Calculated properties

Within r²SCAN, AuCuSrSi$_{2}$ [I$\bar{4}$m2] is found to have an average interband dielectric loss factor ε″ over the 800–2500 nm band of 17. Within r2SCAN+rVV10, Y2SnBi [Cmcm] is found to have an average interband dielectric loss factor ε″ over the 800–2500 nm band of 16.